We ran detailed balance with unit sticking on r2SCAN+rVV10//rev-vdW-DF2 on CF2O adsorbed on Ru(0001) (remark: the same calculation in rev-vdW-DF2 missed its lab check on binding energies; some starts fell apart, so it may be short-lived) and found that its log10(k_des/s⁻¹) at 200 °C is 5.5, its log10(k_des/s⁻¹) at 300 °C is 7.5 and its log10(k_des/s⁻¹) at 400 °C is 8.9.

When NiF2* on NiSi(010) (Ni/Si termination, cell with b < a < c) is calculated with detailed balance with unit sticking on r2SCAN+rVV10//rev-vdW-DF2 (remark: the same calculation in rev-vdW-DF2 missed its lab check on binding energies; some starts fell apart, so it may be short-lived), the log10(k_des/s⁻¹) at 200 °C is -16.2, the log10(k_des/s⁻¹) at 300 °C is -10.5 and the log10(k_des/s⁻¹) at 400 °C is -6.5.

We ran detailed balance with unit sticking on optB88-vdW//rev-vdW-DF2 on CpH adsorbed on Ru/Si-terminated CsCl-type RuSi(110) (remark: the same calculation in rev-vdW-DF2 missed its lab check on binding energies) and found that its log10(k_des/s⁻¹) at 200 °C is 5.3, its log10(k_des/s⁻¹) at 300 °C is 7.5 and its log10(k_des/s⁻¹) at 400 °C is 9.0.

We ran detailed balance with unit sticking on rev-vdW-DF2 on CH3CH2CH2CH3 on the Si/Ti-terminated C54 TiSi2(131) surface (a < b < c setting) (remark: this method missed its lab check on binding energies) and found that its log10(k_des/s⁻¹) at 200 °C is 9.2, its log10(k_des/s⁻¹) at 300 °C is 10.4 and its log10(k_des/s⁻¹) at 400 °C is 11.3.

When AlI3 on Al/Sc-terminated Al3Sc(111) is calculated with detailed balance with unit sticking on RPBE//rev-vdW-DF2 (remark: the same calculation in rev-vdW-DF2 missed its lab check on binding energies), the log10(k_des/s⁻¹) at 200 °C is 4.0, the log10(k_des/s⁻¹) at 300 °C is 6.1 and the log10(k_des/s⁻¹) at 400 °C is 7.6.

We ran detailed balance with unit sticking on r2SCAN+rVV10//rev-vdW-DF2 on HF adsorbed on Mo/Si-terminated tetragonal MoSi2(110) (remark: the same calculation in rev-vdW-DF2 missed its lab check on binding energies) and found that its log10(k_des/s⁻¹) at 200 °C is 10.0, its log10(k_des/s⁻¹) at 300 °C is 10.7 and its log10(k_des/s⁻¹) at 400 °C is 11.2.

When SiCl2I2 adsorbed on Si-terminated ZrSi2(021) (axes c < a < b) is calculated with detailed balance with unit sticking on r2SCAN+rVV10//rev-vdW-DF2 (remark: the same calculation in rev-vdW-DF2 missed its lab check on binding energies), the log10(k_des/s⁻¹) at 200 °C is 10.3, the log10(k_des/s⁻¹) at 300 °C is 11.3 and the log10(k_des/s⁻¹) at 400 °C is 11.9.

When MoO2Cl on the (111) surface of molybdenum is calculated with detailed balance with unit sticking on optB88-vdW//rev-vdW-DF2 (remark: the same calculation in rev-vdW-DF2 missed its lab check on binding energies), the log10(k_des/s⁻¹) at 200 °C is -52.9, the log10(k_des/s⁻¹) at 300 °C is -40.3 and the log10(k_des/s⁻¹) at 400 °C is -31.5.

When C2H2 on Si/Ti-terminated Ti5Si3(0001) is calculated with detailed balance with unit sticking on rev-vdW-DF2 (remark: this method missed its lab check on binding energies; the program warned about an electronic state), the log10(k_des/s⁻¹) at 200 °C is -28.9, the log10(k_des/s⁻¹) at 300 °C is -20.9 and the log10(k_des/s⁻¹) at 400 °C is -15.2.

When Al(C2H5)2F adsorbed on Al-terminated RuAl(100) is calculated with detailed balance with unit sticking on optB88-vdW//rev-vdW-DF2 (remark: the same calculation in rev-vdW-DF2 missed its lab check on binding energies), the log10(k_des/s⁻¹) at 200 °C is -3.1, the log10(k_des/s⁻¹) at 300 °C is 0.7 and the log10(k_des/s⁻¹) at 400 °C is 3.4.

When Al(N(CH3)2)2Cp adsorbed on Al-terminated γ-TiAl(110) is calculated with detailed balance with unit sticking on rev-vdW-DF2 (remark: this method missed its lab check on binding energies), the log10(k_des/s⁻¹) at 200 °C is -6.2, the log10(k_des/s⁻¹) at 300 °C is -1.5 and the log10(k_des/s⁻¹) at 400 °C is 1.7.

When adsorbed WOCl2 on Si-terminated tetragonal WSi2(112) is calculated with detailed balance with unit sticking on optB88-vdW//rev-vdW-DF2 (remark: the same calculation in rev-vdW-DF2 missed its lab check on binding energies; some starts fell apart, so it may be short-lived), the log10(k_des/s⁻¹) at 200 °C is -22.6, the log10(k_des/s⁻¹) at 300 °C is -15.4 and the log10(k_des/s⁻¹) at 400 °C is -10.4.